Compound  System  Method  Average In–O(hydroxide) bond length [Å]  Mean In–O(aqua) distance [Å]  Average hydrogen-bond number ⟨NHB⟩ (donor: solute, acceptor: outer waters)  ⟨nHB⟩ accepted from outer-shell waters
aqueous [In(OH)(H2O)5]²⁺  octahedral, singlet  B3LYP-D4/C-PCM with 12 explicit outer waters  2.099  2.227  10  3.5
aqueous [In(OH)2(H2O)4]⁺  octahedral, singlet  B3LYP-D4/C-PCM with 12 explicit outer waters  2.117  2.250  9.5  4